Within r2SCAN, a neutral Fe vacancy in Mg2FePd9 (space group P4/mmm) (48-atom cell) is found to have a density of states within about 0.4 eV of the Fermi level of 0.808 states/eV per atom, a spin polarisation near the Fermi level of -19.98 %, a net spin moment of the cell of 16.29 μB and a largest spin moment on one atom of 3.591 μB. Within BLYP, cubic Sc$_{2}$FePt (space group Fm-3m) is found to have a density of states within about 0.4 eV of the Fermi level of 0.502 states/eV per atom. Within HSE06, the Ir$_\text{Ru}$ defect in tetragonal Ru$_{2}$AlSi (space group P4/mmm) (1 in every 16 substituted) is found to have a density of states within about 0.4 eV of the Fermi level of 0.182 states/eV per atom. Within PBEsol, the V$_\text{N}$[0] defect (site 3 of 3) in monoclinic Hf$_{4}$Zr$_{2}$CN$_{5}$ (space group C2/m) (calculated in a cell of 36 atoms) is found to have a density of states within about 0.4 eV of the Fermi level of 0.292 states/eV per atom. Within HSE06, tetragonal V$_{2}$NiAu (space group P4/mmm) is found to have a density of states within about 0.4 eV of the Fermi level of 0.644 states/eV per atom. Within r2SCAN, monoclinic Ta$_{7}$Mo (space group P2/m) is found to have a density of states within about 0.4 eV of the Fermi level of 1.142 states/eV per atom. The Cr$_\text{Ti}$ defect in L10 titanium aluminide (1 in every 16 substituted) was studied in HSE06, where its density of states within about 0.4 eV of the Fermi level equals 0.559 states/eV per atom. Within BEEF-vdW, the Hf$_\text{Pd}$ defect in CsCl-type PdAl (6.25% Hf-doped) is found to have a density of states within about 0.4 eV of the Fermi level of 0.427 states/eV per atom. The Mn$_\text{As}$[0] defect in tetragonal CsMnAs (space group P4/nmm) (calculated in a cell of 24 atoms) was studied in HSE06 (remark: doubtful: this method may have relaxed the cell to another structure than the given one), where its density of states within about 0.4 eV of the Fermi level equals 0.251 states/eV per atom. Within r2SCAN, the (100) monoclinic PtIn$_{5}$ surface (space group P2$_{1}$/m) (4.2 Å slab) is found to have a density of states within about 0.4 eV of the Fermi level of 0.591 states/eV per atom. Within r2SCAN, monoclinic Fe$_{5}$Co$_{3}$Pt$_{8}$ (space group Pm) is found to have a density of states within about 0.4 eV of the Fermi level of 0.543 states/eV per atom, a spin polarisation near the Fermi level of -46.28 % and a largest spin moment on one atom of 3.379 μB. orthorhombic Sc$_{5}$As$_{2}$Se$_{2}$ (space group Cmce) was studied in r2SCAN, where its density of states within about 0.4 eV of the Fermi level equals 0.753 states/eV per atom. Within optB88-vdW, NbWMo2Te8 (space group P-6m2) is found to have a density of states within about 0.4 eV of the Fermi level of 0.325 states/eV per atom. Within PBEsol, Ni4Ag3 (space group I4/mmm) is found to have a density of states within about 0.4 eV of the Fermi level of 1.112 states/eV per atom, a spin polarisation near the Fermi level of -57.91 % and a largest spin moment on one atom of 0.580 μB. Within r2SCAN+SOC, the Zr$_\text{Hf}$[0] defect in rhombohedral Hf$_{3}$Zr$_{3}$TiN$_{8}$ (space group R-3m) (calculated in a cell of 30 atoms) is found to have a density of states within about 0.4 eV of the Fermi level of 0.234 states/eV per atom. 9R-BaRuO3 (space group R-3m) was studied in r2SCAN+D3(BJ), where its density of states within about 0.4 eV of the Fermi level equals 0.588 states/eV per atom.